DFT results

the gas-phase dissociative ionization e⁻ + MoO2Cl(NMe2) → MoO2Cl + NMe2⁺ (rearranged) + 2 e⁻ was studied in ωB97M-V//ωB97X-D3(BJ) (remark: not checked against measurements), where its thermochemical threshold at 0 K equals 9.30 eV.

Ir on La's site in hexagonal La2O3 [P-3m1] was studied in r2SCAN, where its Bader charge of the Ir atom in charge state +4 equals 2.36 e, its Bader charge of the Ir atom in charge state +3 equals 2.24 e, its Bader charge of the Ir atom in charge state +2 equals 1.99 e, its Bader charge of the Ir atom in charge state +1 equals 1.54 e, its Bader charge of the Ir atom in charge state 0 equals 1.21 e and its Bader charge of the Ir atom in charge state -1 equals 0.85 e.

Within rev-vdW-DF2, the reaction 2 Co(iPr-amd)2(g) + 11 Al(CH3)3(g) + 19/2 H2(g) → Co2Al9(s) + 2 AlH2(iPr-amd)(g) + 6 CH3CHCH2(g) + 4 HCN(g) + 27 CH4(g) (iPr-amd: N,N'-diisopropylacetamidinate) (remark: this method missed its lab check, putting depositions too far uphill) is found to have a reaction energy (electronic) of -14.04 eV, a reaction Gibbs energy at 200 °C with all gaseous species at partial pressures of 1 bar of -21.96 eV, a reaction Gibbs energy at 300 °C with all gaseous species at partial pressures of 1 bar of -23.73 eV and a reaction Gibbs energy at 400 °C with all gaseous species at partial pressures of 1 bar of -25.40 eV.

Within LAK on r²SCAN geometries, a Zn atom (bonded to 4 O; 3.03 Å from the defect) at interstitial H (charge +1; as a hydroxyl; nearest metals In at 2.5 Å, In at 2.6 Å, Ga at 2.6 Å, Zn at 2.7 Å and In at 2.7 Å) in amorphous indium gallium zinc oxide with an atomic ratio of In:Ga:Zn = 2:1:3 (remark: such values missed their lab check; a learned potential made the glass) is found to have a ⁶⁷Zn quadrupole coupling constant (C_Q) of 20.2 MHz.

O interstitial in amorphous Ga-Zn-O (Ga:Zn = 1:2) (where the defect of charge 0 is a peroxide species, first O coordinated to Ga at 1.86 Å and Zn at 2.09 Å, second to Zn at 1.91 and 2.12 Å, EF at the bottom of the conduction band, with respect to 1/2 O₂) was studied in r2SCAN (remark: a learned potential made the glass; not checked against measurements, and a related check on crystals missed; a single hole may be bound too weakly; one site in one model; includes a lasting rearrangement of the glass; a lower form of another sort isn't counted), where its formation energy in charge state -1 equals 0.02 eV.

Within PBEsol ΔSCF on r²SCAN+rVV10 geometries, an O atom (in CHO2; bonded to C, and to 2 Y of the surface) of reacted HCOOH (split into CHO2 (on Y) and H (on O)) on clean Y₂O₃(111) (bixbyite, space group Ia-3) (coverage = 0.52/nm2) (remark: not checked against measurements; other products may be lower) is found to have an O 1s binding energy shift relative to O bonded to C in gas-phase HCOOH of -1.88 eV.

Within rev-vdW-DF2//r²SCAN+rVV10, the reaction O-Zr(C5H5)(NMe2)2* + OH → O-Zr(C5H5)(NMe2)(OH)* + NMe2 (ligand's substitution by a radical; following O-H* + ZrCp(NMe2)3 → O-Zr(C5H5)(NMe2)2* + HNMe2; the grafted Zr is bonded to one O of the surface) on SiO₂(101) surface (α-cristobalite) bearing 4.9 OH/nm² as single silanols (surface supercell of 1.63 nm²) (remark: not checked against measurements) is found to have a ΔE_rxn from the separated reactants to the separated products of -1.70 eV.

Within PBEsol on HSE06 geometries, Ru on Ga's site in wurtzite GaN [P63mc] (charge 0, spin 1/2, about Cs symmetry, nucleus: Ga with 4 N at 1.94 to 1.96 Å, 3.11 Å from the atom with the most spin, mean of 2 alike) (remark: the isotropic part lacks core polarization) is found to have a ⁶⁹Ga isotropic hyperfine coupling of -10.3 MHz and a dipolar hyperfine coupling T(⁶⁹Ga) (A∥ = A_iso + 2T) of 1.13 MHz.